DFT results

1. Hf₃CN(111) surface [Fddd, orthorhombic]: DFT-r2SCAN surface energy 2.6 J/m2
2. RbGa₅SnP₆(112̄0) surface [P3m1, trigonal]: DFT-r2SCAN surface energy 0.8 J/m2
3. Y2IrAlH12 [R3m], (11-23) surface: DFT-r2SCAN surface energy 0.7 J/m2
4. PbW₂O₆(311) surface [Fm3̄m, cubic]: DFT-r2SCAN surface energy 1.0 J/m2
5. Mg₃Ta₆O₁₁(022̄1) surface [P3̄m1, trigonal]: DFT-r2SCAN (remark: may be polar) surface energy 1.9 J/m2
6. In₃AlTi₂Se₁₀(010) surface [Cm, monoclinic]: r2SCAN+rVV10 surface energy 0.6 J/m2
7. IrPtP4 [P21/c], (001) surface: DFT-r2SCAN surface energy 1.6 J/m2
8. K₄Pd₂PoSe₂S(010) surface [Cm, monoclinic]: r2SCAN+rVV10 surface energy 0.8 J/m2
9. Li₄ZnGa₂(0001) surface [R3m, rhombohedral]: DFT-r2SCAN surface energy 0.8 J/m2
10. PbSn2O6 [Pbcn], (010) surface: DFT-r2SCAN surface energy 1.4 J/m2
11. NaZn₉Ga₂(321) surface [I4₁/amd, tetragonal]: DFT-r2SCAN surface energy 0.8 J/m2
12. AgGaSi₂As₂P₂(102) surface [P4̄, tetragonal]: DFT-r2SCAN (remark: may be polar) surface energy 0.8 J/m2
13. Ga₄Bi₃As(112) surface [I4̄2m, tetragonal]: DFT-r2SCAN surface energy 0.6 J/m2
14. OsIr₂ZnGa₂Ge₂(110) surface [P4̄n2, tetragonal]: DFT-r2SCAN (remark: may be polar) surface energy 1.9 J/m2
15. In₃AlN₄(111) surface [I4̄2m, tetragonal]: r2SCAN+rVV10 (remark: may be polar) surface energy 2.4 J/m2
16. Ca₃InO(211) surface [Pm3̄m, cubic]: DFT-r2SCAN surface energy 0.9 J/m2
17. MgTe [F-43m], (331) surface: r2SCAN+rVV10 (remark: may be polar) surface energy 0.7 J/m2
18. Sc₁₂C₅S₇(112̄0) surface [P3̄1m, trigonal]: DFT-r2SCAN surface energy 1.2 J/m2
19. NaLi₃Be₂F₈(100) surface [Ima2, orthorhombic]: DFT-r2SCAN surface energy 0.4 J/m2
20. SrCdZnSb₂(011̄2) surface [P3m1, trigonal]: DFT-r2SCAN surface energy 0.4 J/m2
21. TlSn₄(011̄2) surface [R3̄m, rhombohedral]: DFT-r2SCAN surface energy 0.4 J/m2
22. Ta₆Zn₇(0001) surface [R3̄m, rhombohedral]: DFT-r2SCAN surface energy 2.2 J/m2
23. LiThSb₂(105) surface [I4/mmm, tetragonal]: r2SCAN+rVV10 surface energy 0.9 J/m2
24. Li₂MgGa(111) surface [F4̄3m, cubic]: DFT-r2SCAN surface energy 0.7 J/m2